crystal & symmetry & theory & result \\
\hline
CaSc2Ni & Cmcm & r2SCAN meta-GGA & formation energy from the elements -0.09 eV atom⁻¹ \\
hexagonal Ti$_5$C$_2$S & P6$_3$/mmc & r2SCAN meta-GGA & density 4.54 g/cc; ΔE vs. competing phases 68 meV/atom; atomisation energy per atom 6.15 eV atom⁻¹; electronic density of states at the Fermi level N(E$_F$) 0.48 per eV per atom \\
MnP-type tungsten monophosphide & Pnma & r2SCAN+rVV10 & formation energy from the elements -0.41 eV atom⁻¹ \\
trigonal HgAlSiSb$_3$ & P3m1 & r2SCAN+rVV10 & formation energy from the elements 0.09 eV atom⁻¹ \\